| Compound | Symmetry | Case | Functional | Remark | Substitutional energy [eV] |
|---|---|---|---|---|---|
| La2Pd3CuAl4 | P-4m2 | Li substituting for Cu, 1 in 4 | GGA-PBEsol | - | 0.27 |
| Pd2Ta | Immm | Pb incorporated on the Ta sublattice, 1/9 substitution | mBEEF | doubtful: it includes the strain energy of another functional's geometry | 1.59 |
| TiZr3Sb2As2 | P3m1 | Hf incorporated on the Zr sublattice (site 2 of 3), 1/12 substitution | HSE06 hybrid DFT | - | 0.41 |
| TiAl3-type Pd3In | I4/mmm | Si substituting for Pd (site 2 of 2), 1 in 24 | PET-OMat-S (machine-learned potential) | - | 0.28 |